Crystal	System	Functional	Remark	Zn 1s BE shift (initial state only) vs. mean Zn BE of the defect-free film [eV]	Initial-state Zn 1s core-level binding energy shift relative to the same atom in the defect-free structure [eV]
amorphous Ga-Zn oxide (Ga:Zn = 1:1)	Zn atom (bonded to 4 O; 3.24 Å from the defect) at an O vacancy holding one H (charge +1; as H on metal; the missing O was bonded to 3 Ga; nearest metals Ga at 1.9 Å, Ga at 2.4 Å, Ga at 2.8 Å, Zn at 2.9 Å and Zn at 3.4 Å)	r²SCAN	not checked against measurements; a learned potential made the glass; without the cell's charged background, about 0.2 eV higher per unit of positive charge; with the core hole its sign may differ	0.25	0.23
amorphous gallium zinc oxide with an atomic Ga:Zn ratio of 1:2	Zn atom (bonded to 4 O; 2.41 Å from the defect) at interstitial H (charge +1; as a hydroxyl; nearest metals Zn at 2.3 Å, Zn at 2.4 Å, Ga at 2.6 Å, Zn at 2.7 Å and Zn at 3.1 Å)	r²SCAN	not checked against measurements; a learned potential made the glass; includes a lasting rearrangement of the glass; without the cell's charged background, about 0.2 eV higher per unit of positive charge; with the core hole its sign may differ	0.14	-0.04
amorphous In-Zn oxide (In:Zn = 1:1)	Zn atom (bonded to 4 O; 2.67 Å from the defect) at interstitial H (charge -1; as H on metal; nearest metals Zn at 1.6 Å, In at 2.0 Å, Zn at 2.4 Å, Zn at 2.7 Å and Zn at 3.1 Å)	r²SCAN	not checked against measurements; a learned potential made the glass; usually not the lowest form at this charge; includes a lasting rearrangement of the glass; without the cell's charged background, about 0.2 eV higher per unit of positive charge; with the core hole its sign may differ	-0.01	-0.01
amorphous In-Zn oxide (In:Zn = 1:2)	Zn atom (bonded to 4 O; 3.86 Å from the defect) at an O vacancy (charge +2; the missing O was bonded to 1 In and 3 Zn; nearest metals Zn at 1.9 Å, Zn at 2.3 Å, In at 2.3 Å, Zn at 2.6 Å and Zn at 2.9 Å)	r²SCAN	not checked against measurements; a learned potential made the glass; without the cell's charged background, about 0.2 eV higher per unit of positive charge; with the core hole its sign may differ	0.31	-0.14
amorphous indium zinc oxide with an atomic In:Zn ratio of 1:3	Zn atom (bonded to 4 O; 3.19 Å from the defect) at an O vacancy holding two H (charge +2; as one H on metal and a hydroxyl; the missing O was bonded to 4 Zn; nearest metals Zn at 1.9 Å, Zn at 1.9 Å, Zn at 2.1 Å, Zn at 3.2 Å and Zn at 3.4 Å)	r²SCAN	not checked against measurements; a learned potential made the glass; without the cell's charged background, about 0.2 eV higher per unit of positive charge; with the core hole its sign may differ	0.36	0.06
amorphous In-Ga-Zn-O (In:Ga:Zn = 4:1:1)	Zn atom (bonded to 4 O; 3.85 Å from the defect) at an O vacancy (charge 0; the missing O was bonded to 3 In and 1 Zn; nearest metals In at 1.9 Å, In at 2.2 Å, Zn at 2.5 Å, In at 2.6 Å and Ga at 3.2 Å)	r²SCAN	not checked against measurements; a learned potential made the glass; with the core hole its sign may differ	0.24	0.25
amorphous In-Ga-Zn-O (In:Ga:Zn = 1:1:2)	Zn atom (bonded to 5 O; 2.93 Å from the defect) at an O vacancy (charge 0; the missing O was bonded to 1 In, 1 Ga and 2 Zn; nearest metals Ga at 1.6 Å, In at 1.6 Å, Zn at 2.7 Å, Zn at 2.9 Å and Ga at 3.1 Å)	r²SCAN	not checked against measurements; a learned potential made the glass; with the core hole its sign may differ	-0.01	-0.15
amorphous In-Ga-Zn oxide (In:Ga:Zn = 1:3:6)	Zn atom (bonded to 4 O; 3.63 Å from the defect) at an O vacancy (charge 0; the missing O was bonded to 4 Zn; nearest metals Zn at 1.6 Å, Zn at 1.8 Å, Zn at 1.8 Å, Zn at 2.9 Å and Zn at 3.1 Å)	r²SCAN	not checked against measurements; a learned potential made the glass; with the core hole its sign may differ	-0.05	-0.04
amorphous Ga-Zn oxide (Ga:Zn = 1:5)	Zn atom (bonded to 4 O; 3.44 Å from the defect) at interstitial H (charge -1; as H on metal; nearest metals Zn at 1.7 Å, Zn at 1.8 Å, Zn at 2.8 Å, Zn at 3.3 Å and Zn at 3.4 Å)	r²SCAN	not checked against measurements; a learned potential made the glass; usually not the lowest form at this charge; without the cell's charged background, about 0.2 eV higher per unit of positive charge; with the core hole its sign may differ	0.04	-0.10
amorphous In-Ga-Zn-O (In:Ga:Zn = 2:3:1)	Zn atom (neighbours O at 1.92, 1.95, 2.15 and 2.44 Å; H at 1.65 Å; nearest metal In at 3.03 Å; 1.65 Å from the defect) at interstitial H (charge -1; as H on metal; nearest metals Zn at 1.6 Å, Ga at 1.7 Å, Ga at 3.2 Å, Ga at 3.5 Å and Zn at 3.6 Å)	r²SCAN	not checked against measurements; a learned potential made the glass; usually not the lowest form at this charge; without the cell's charged background, about 0.2 eV higher per unit of positive charge; with the core hole its sign may differ	0.07	-0.14
amorphous gallium zinc oxide with an atomic Ga:Zn ratio of 2:1	Zn atom (bonded to 4 O; 3.88 Å from the defect) at an O vacancy holding one H (charge -1; as H on metal; the missing O was bonded to 3 Ga; nearest metals Ga at 1.2 Å, Ga at 1.8 Å, Ga at 2.8 Å, Ga at 2.9 Å and Zn at 3.5 Å)	r²SCAN	not checked against measurements; a learned potential made the glass; metals trap two of the electrons; without the cell's charged background, about 0.2 eV higher per unit of positive charge; with the core hole its sign may differ	-0.19	-0.02
amorphous indium zinc oxide with an atomic In:Zn ratio of 1:5	Zn atom (bonded to 5 O; 3.70 Å from the defect) at interstitial H (charge +1; as a hydroxyl; nearest metals Zn at 2.2 Å, Zn at 2.3 Å, Zn at 2.5 Å, Zn at 2.8 Å and Zn at 2.9 Å)	r²SCAN	not checked against measurements; a learned potential made the glass; without the cell's charged background, about 0.2 eV higher per unit of positive charge; with the core hole its sign may differ	0.05	0.14
amorphous In-Ga-Zn-O (In:Ga:Zn = 1:2:1)	Zn atom (bonded to 4 O; 3.46 Å from the defect) at an O vacancy (charge +2; the missing O was bonded to 1 In, 2 Ga and 1 Zn; nearest metals In at 2.2 Å, Ga at 2.3 Å, Ga at 2.3 Å, Zn at 2.4 Å and Ga at 3.2 Å)	r²SCAN	not checked against measurements; a learned potential made the glass; includes a lasting rearrangement of the glass; without the cell's charged background, about 0.2 eV higher per unit of positive charge; with the core hole its sign may differ	0.45	0.02
amorphous In-Ga-Zn oxide (In:Ga:Zn = 3:1:1)	Zn atom (bonded to 4 O; 3.83 Å from the defect) at interstitial H (charge -1; as H on metal; nearest metals In at 1.9 Å, In at 1.9 Å, Ga at 3.2 Å, Ga at 3.3 Å and Ga at 3.3 Å)	r²SCAN	not checked against measurements; a learned potential made the glass; usually not the lowest form at this charge; without the cell's charged background, about 0.2 eV higher per unit of positive charge; with the core hole its sign may differ	-0.55	-0.06
InGaZnO4 in the amorphous state	Zn atom (bonded to 4 O and 1 H; to 4 O without the defect; 2.01 Å from the defect) at an O vacancy holding one H (charge -1; as H on metal; the missing O was bonded to 1 Ga and 3 Zn; nearest metals Zn at 1.6 Å, Zn at 1.8 Å, Ga at 1.9 Å, Zn at 2.0 Å and In at 3.4 Å)	r²SCAN	not checked against measurements; a learned potential made the glass; metals trap two of the electrons, and in HSE06 such forms are almost never as stable as charge +1; without the cell's charged background, about 0.2 eV higher per unit of positive charge; with the core hole its sign may differ	0.38	-0.05
amorphous In-Ga-Zn-O (In:Ga:Zn = 1:3:2)	Zn atom (bonded to 4 O; 3.45 Å from the defect) at interstitial H (charge -1; as H on metal; nearest metals Ga at 1.6 Å, Zn at 1.8 Å, Ga at 3.1 Å, In at 3.2 Å and Ga at 3.3 Å)	r²SCAN	not checked against measurements; a learned potential made the glass; usually not the lowest form at this charge; without the cell's charged background, about 0.2 eV higher per unit of positive charge; with the core hole its sign may differ	0.28	-0.05
amorphous In-Ga-Zn-O (In:Ga:Zn = 5:1:6)	Zn atom (bonded to 4 O; 2.88 Å from the defect) at an O vacancy (charge +2; the missing O was bonded to 2 In and 2 Zn; nearest metals In at 2.2 Å, Zn at 2.5 Å, Zn at 2.5 Å, Zn at 2.9 Å and Zn at 3.2 Å)	r²SCAN	not checked against measurements; a learned potential made the glass; includes a lasting rearrangement of the glass; without the cell's charged background, about 0.2 eV higher per unit of positive charge; with the core hole its sign may differ	0.24	0.02
amorphous In-Ga-Zn-O (In:Ga:Zn = 1:1:4)	Zn atom (bonded to 4 O; 3.12 Å from the defect) at an O vacancy with one H 3.0 Å away (charge -1; as H on metal; the missing O was bonded to 1 In and 2 Zn; the metals nearest to the vacant site are In at 1.5 Å, Zn at 1.7 Å, Zn at 2.6 Å, Ga at 3.1 Å and Zn at 3.1 Å)	r²SCAN	not checked against measurements; a learned potential made the glass; metals trap two of the electrons, and in HSE06 such forms are almost never as stable as charge +1; without the cell's charged background, about 0.2 eV higher per unit of positive charge; with the core hole its sign may differ	-0.20	-0.16
amorphous In-Ga-Zn-O (In:Ga:Zn = 2:1:3)	Zn atom (bonded to 4 O; 2.68 Å from the defect) at interstitial H (charge -1; as a hydroxyl; nearest metals Zn at 2.4 Å, Ga at 2.4 Å, Zn at 2.4 Å, Zn at 2.7 Å and Ga at 3.1 Å)	r²SCAN	not checked against measurements; a learned potential made the glass; it may ionize in a larger cell; metals trap two of the electrons, and in HSE06 such forms are almost never as stable as charge +1; without the cell's charged background, about 0.2 eV higher per unit of positive charge; with the core hole its sign may differ	-0.31	0.03
amorphous indium zinc oxide with an atomic In:Zn ratio of 5:1	Zn atom (bonded to 4 O; 3.43 Å from the defect) at interstitial H (charge -1; as a hydroxyl; nearest metals Zn at 2.5 Å, In at 2.7 Å, In at 2.9 Å, In at 2.9 Å and In at 3.1 Å)	r²SCAN	not checked against measurements; a learned potential made the glass; it may ionize in a larger cell; metals trap two of the electrons, and in HSE06 such forms are almost never as stable as charge +1; includes a lasting rearrangement of the glass; without the cell's charged background, about 0.2 eV higher per unit of positive charge; with the core hole its sign may differ	-0.05	0.19
amorphous In-Ga-Zn-O (In:Ga:Zn = 3:2:1)	Zn atom (bonded to 4 O; to 5 O without the defect; 1.94 Å from the defect) at an O vacancy (charge 0; the missing O was bonded to 3 In and 1 Zn; nearest metals In at 1.9 Å, Zn at 1.9 Å, In at 2.1 Å, In at 3.2 Å and Zn at 3.5 Å)	r²SCAN	not checked against measurements; a learned potential made the glass; it may ionize in a larger cell; with the core hole its sign may differ	0.66	0.50
amorphous In-Ga-Zn oxide (In:Ga:Zn = 1:4:1)	Zn atom (bonded to 4 O; 2.44 Å from the defect) at interstitial H (charge -1; as a hydroxyl; nearest metals Zn at 2.4 Å, Ga at 2.5 Å, In at 2.6 Å, Zn at 2.7 Å and Zn at 2.7 Å)	r²SCAN	not checked against measurements; a learned potential made the glass; it may ionize in a larger cell; metals trap two of the electrons, and in HSE06 such forms are almost never as stable as charge +1; without the cell's charged background, about 0.2 eV higher per unit of positive charge; with the core hole its sign may differ	-0.03	-0.53
amorphous In-Ga-Zn-O (In:Ga:Zn = 10:1:1)	Zn atom (bonded to 3 O; to 4 O without the defect; 2.61 Å from the defect) at an O vacancy (charge 0; the missing O was bonded to 3 In and 1 Zn; nearest metals In at 2.1 Å, In at 2.1 Å, Zn at 2.6 Å, In at 2.9 Å and Zn at 3.7 Å)	r²SCAN	not checked against measurements; a learned potential made the glass; with the core hole its sign may differ	0.79	0.86
amorphous In-Ga-Zn-O (In:Ga:Zn = 2:1:2)	Zn atom (bonded to 3 O and 1 H; to 4 O without the defect; 1.74 Å from the defect) at an O vacancy with one H 3.2 Å away (charge -1; as H on metal; the missing O was bonded to 1 In, 1 Ga and 2 Zn; the metals nearest to the vacant site are Ga at 1.5 Å, In at 1.9 Å, Zn at 2.2 Å, In at 3.0 Å and In at 3.6 Å)	r²SCAN	not checked against measurements; a learned potential made the glass; metals trap two of the electrons, and in HSE06 such forms are almost never as stable as charge +1; without the cell's charged background, about 0.2 eV higher per unit of positive charge; with the core hole its sign may differ	0.68	0.65